Computed values

Calculations on SrV₁₀O₁₅ [Cmce, orthorhombic] with r2SCAN+U yield a ⟨q_Bader⟩(Sr) of 1.71 e, a ⟨q_Bader⟩(V) of 1.84 e and a ⟨q_Bader⟩(O) of -1.34 e.